the reaction MoI* → Mo* + I* on Mo/N-terminated β-Mo2N(001) by r²SCAN+rVV10//rev-vdW-DF2 (remark: the same calculation in rev-vdW-DF2 missed its lab check) => activation energy (Ea) relative to the adsorbed reactant state 0.17 eV
ruthenium aluminide (#221), unsupported (100) film with a thickness of 1.04 nm, made, thickness 7 atomic layers, two Al-terminated surfaces, plus an ordered top-side Cl adlayer, areal density 5.6 at./nm² by RPBE on rescaled r²SCAN geometries (remark: this method missed its lab check on elements' work functions) => WF (avg. of top and bottom faces) 4.03 eV
substitutional fluorine impurity (F_O) in low-density (5.24 g cm⁻³) amorphous InGaZnO4 by DD-PBE0 (remark: a learned potential made the glass; not checked against measurements) => standard deviation over sites of the reaction energy for filling the O vacancy from ½F2 (charge 0 when empty, +1 when filled, Fermi level at the CBM) 0.44 eV, standard deviation over sites of the reaction energy for filling the O vacancy from ½F2 (charge +2 when empty, +1 when filled, Fermi level at the CBM) 0.58 eV
gaseous CF2ICF2I, name: tetrafluoro-1,2-diiodoethane by B2GP-PLYP-D3(BJ)//ωB97X-D3(BJ) (remark: not checked against measurements) => adiabatic ionization energy (rearranged cation) 9.44 eV, vertical electron affinity 0.64 eV, adiabatic EA with the anion optimized to a complex of weakly interacting fragments 1.99 eV, anion vertical detachment energy (anion consists of loosely bound fragments) 3.22 eV
(41-51) twin interface in Ru (hcp) by r²SCAN => distance from the center of the largest interstitial hole to the nearest nucleus 2.21 Å
gas-phase reaction Al(CH3CH(CH2)CH3)I2 → AlHI2 + CH3C(CH2)CH3 by PBE0-D3(BJ) (remark: the same calculation in ωB97M-V missed its lab check) => reaction enthalpy at 298 K 125.8 kJ/mol, entropy change of the reaction at 298 K and 1 bar 160 J/(mol K)
dicobalt hexacarbonyl tert-butylacetylene adsorbed on Si(100)-(2×1), with one OH and one H on each dimer, and every OH on the same side of the row, coverage 0.42 per nm², intact by r²SCAN+rVV10 (remark: not checked against measurements) => E_slab+ads − E_slab − E_ads,free -0.77 eV
HfO2 in the tetragonal P42/nmc phase with 6.25% cerium substitution on the cation sublattice, film constrained in plane to the (111) net of the polar phase, biaxially strained by +2%, own lowest-energy orientation, alloy modeled by one Hf30Ce2O64 SQS by r²SCAN+rVV10 (remark: this method missed its lab check; the tetragonal cell is distorted, and is tetragonal only on average) => relative energy with respect to the ferroelectric Pca2_1 film 27.4 meV per formula unit
adsorbate layer of NO on NbSi2(10-12) with Si termination, periodic surface cell of 1.53 square nanometres by rev-vdW-DF2 (remark: not checked against measurements; the surface itself rearranges; at best metastable in rev-vdW-DF2; lies above a mixture of thinner and denser layers in rev-vdW-DF2) => coverage-averaged adsorption energy at 9.1/nm², per adsorbate, negative when stable -2.18 eV
CuAu-ordered AlGaAs2 (#115), Ag interstitial defect (Ag_{i}), ordered structure, atoms exchanged with the bulk elements by rev-vdW-DF2 with HSE06 band edges (remark: a lower state may be missing; not checked against measurements) => E_form (EF at midgap) 2.02 eV, thermodynamically stable charge state at EF = E_VBM + Eg/2 1 e
tungsten (#229), B atoms dispersed at random in the lattice interstices, defect-to-lattice-site ratio 6.0:100 by PBEsol => N(EF) 0.50 states/(eV atom)
titanium arsenide (#194), geometry optimized at the r²SCAN level by LAK => ρ₀λ product along a (constant mean free path approximation) 21.1 ×10⁻¹⁶ Ω m², resistivity–mean free path product for transport along c, constant-λ approximation 32.9 ×10⁻¹⁶ Ω m², ρλ product (constant mean free path, from the direction-averaged conductivity) 24.0 ×10⁻¹⁶ Ω m²